Computed values

5-atom W cluster on α-SiO2(101) (cristobalite) with a surface Cl density of 4.9 nm⁻², most stable configuration found, no reaction with the surface by r²SCAN+rVV10 (remark: this method missed its lab check; may include a change of the surface itself; rests on an intact structure that is metastable against reacting with the surface) -> ΔE for detaching one adatom to infinite separation on the surface 5.12 eV
monolayer WSe2 with an adsorbed In_6 cluster, most stable configuration found, no reaction with the surface by rev-vdW-DF2 (remark: the same calculation in r2SCAN+rVV10 missed its lab check; a larger cell may hold a lower, longer shape) -> ΔE for detaching one adatom to infinite separation on the surface 1.26 eV
cluster of 5 Sb atoms on W(110), most stable configuration found, no reaction with the surface by r²SCAN+rVV10 (remark: this method missed its lab check; a larger cell may hold a lower, longer shape) -> ΔE for detaching one adatom to infinite separation on the surface -0.18 eV
monolayer WS2 with an adsorbed Ta_5 cluster, most stable configuration found, no reaction with the surface by PBEsol (remark: the same calculation in r2SCAN+rVV10 missed its lab check; rests on an intact structure that is metastable against reacting with the surface) -> ΔE for detaching one adatom to infinite separation on the surface 4.07 eV
6-atom Sb cluster on bare distorted cubic TaN(100), most stable configuration found, no reaction with the surface by r²SCAN+rVV10 (remark: this method missed its lab check; a larger cell may hold a lower, longer shape; the slab's magnetism may be an artefact; a soft, vacancy-free slab, unlike the real crystal) -> ΔE for detaching one adatom to infinite separation on the surface 0.83 eV
Ni6 cluster on freestanding monolayer MoS2 with one in 16 top S atoms missing, most stable configuration found, no reaction with the surface by rev-vdW-DF2 (remark: the same calculation in r2SCAN+rVV10 missed its lab check; each separated part has a vacancy of its own; rests on an intact structure that is metastable against reacting with the surface) -> ΔE for detaching one adatom to infinite separation on the surface -0.48 eV
4-atom aluminum cluster supported on hydroxylated α-Al2O3(0001) bearing 15.3 bridging OH per square nanometre, most stable configuration found, no reaction with the surface by PBEsol (remark: the same calculation in r2SCAN+rVV10 missed its lab check; may include a change of the surface itself; rests on an intact structure that is metastable against reacting with the surface; a cluster changed between flat and heaped in this method; the flat form isn't level) -> ΔE for detaching one adatom to infinite separation on the surface 1.34 eV
Ru_3 on TiN(111) with the next N plane completely substituted by O, most stable configuration found, no reaction with the surface by r²SCAN+rVV10 (remark: this method missed its lab check; rests on an intact structure that is metastable against reacting with the surface; its magnetic state differs between methods; an idealized termination) -> ΔE for detaching one adatom to infinite separation on the surface 1.41 eV
α-MoO3(010)-supported Cu_6 cluster (bare support), most stable configuration found, no reaction with the surface by rev-vdW-DF2 (remark: the same calculation in r2SCAN+rVV10 missed its lab check; may include a change of the surface itself; an atom lies within the surface) -> ΔE for detaching one adatom to infinite separation on the surface 0.51 eV
Ti_6 on clean TiC(100), most stable configuration found, no reaction with the surface by RPBE (remark: the same calculation in r2SCAN+rVV10 missed its lab check; a larger cell may hold a lower, longer shape; rests on an intact structure that is metastable against reacting with the surface; the program warned about an electronic state) -> ΔE for detaching one adatom to infinite separation on the surface 0.68 eV
a 3-atom Ag cluster on Si(111), with one CH3 on each top Si atom, lowest form found, unreacted with the surface by PBEsol (remark: the same calculation in r2SCAN+rVV10 missed its lab check; may include a change of the surface itself) -> ΔE for detaching one adatom to infinite separation on the surface 1.10 eV
Cu_5 on H-terminated Ge(100)-(2×1), one H per dimer atom, most stable configuration found, no reaction with the surface by r²SCAN+rVV10 (remark: this method missed its lab check; an atom lies within the surface; may include a change of the surface itself; includes the cost of raising sunken adatoms to the surface; rests on an intact structure that is metastable against reacting with the surface) -> ΔE for detaching one adatom to infinite separation on the surface 1.11 eV
Pt_3 on clean ZrN(100), most stable configuration found, no reaction with the surface by RPBE (remark: the same calculation in r2SCAN+rVV10 missed its lab check; the program warned about an electronic state) -> ΔE for detaching one adatom to infinite separation on the surface 0.60 eV
cluster of 6 iridium atoms on an octahedrally coordinated (1T) PtSe2 monolayer, most stable configuration found, no reaction with the surface by r²SCAN+rVV10 (remark: this method missed its lab check; rests on an intact structure that is metastable against reacting with the surface; the program warned about an electronic state) -> ΔE for detaching one adatom to infinite separation on the surface 2.32 eV
a 6-atom Ru cluster on Ti(0001), lowest form found, unreacted with the surface by PBEsol (remark: the same calculation in r2SCAN+rVV10 missed its lab check; includes a change of the slab's own moment; a larger cell may hold a lower, longer shape; the program warned about an electronic state; the slab's magnetism may be an artefact) -> ΔE for detaching one adatom to infinite separation on the surface -0.02 eV
6-atom W cluster on bare β-Si3N4(0001), most stable configuration found, no reaction with the surface by rev-vdW-DF2 (remark: the same calculation in r2SCAN+rVV10 missed its lab check; an atom lies within the surface; rests on an intact structure that is metastable against reacting with the surface; the surface is metastable, as it has a lower form) -> ΔE for detaching one adatom to infinite separation on the surface -0.27 eV
5-atom Rh nanocluster on Ru(0001) with O occupying 25% of the hcp hollows in a (2×2) superstructure, most stable configuration found, no reaction with the surface by r²SCAN+rVV10 (remark: this method missed its lab check; a larger cell may hold a lower, longer shape; rests on an intact structure that is metastable against reacting with the surface; the program warned about an electronic state; the slab's magnetism may be an artefact) -> ΔE for detaching one adatom to infinite separation on the surface 0.94 eV